Computed values

According to DFT (r2SCAN), an O atom (bonded to 3 Ga at 1.88 to 1.91 Å) in amorphous InGaZnO$_{4}$ generated with a cooling rate of 270 K/ps (pristine structure from quench run 2) (remark: such values missed their lab check; a learned potential made the glass) has a quadrupole coupling C_Q of ¹⁷O of 5.25 MHz and a field-gradient asymmetry η of 0.46.